| crystal | case | functional | remark | magnitude of the difference between its faces' vacuum levels [eV] |
|---|---|---|---|---|
| substrate-free ZrO2 film with a thickness of 5 cation layers, cut parallel to the (010) plane of the polar Pca21 crystal | uncapped clean surfaces, c-axis polar | PBEsol on r2SCAN+rVV10 geometries | not checked against measurements; it may have no barrier to the lower form; only metastable | 0.15 |
| freestanding HfO2 membrane with (001) faces and 2 cation layers, derived from the tetragonal P42/nmc polymorph | top and bottom surfaces each with 2 H2O added per 25 Å², Miller indices of the 3.6 × 3.6 × 5.2 Å cell | HSE06 on r2SCAN+rVV10 geometries | not checked against measurements; it may have no barrier to the lower form; sensitive to the arrangement of H; only metastable | 0.51 |
| freestanding Hf0.5Zr0.5O2 membrane with (112) faces and 8 cation layers, derived from the tetragonal P42/nmc polymorph | orientation referred to a 3.6 Å × 3.6 Å × 5.2 Å cell, cation planes alternately Hf and Zr, peroxide formed by adding 3 O per 37 Å² to each face | r2SCAN+rVV10 | not checked against measurements | 0.17 |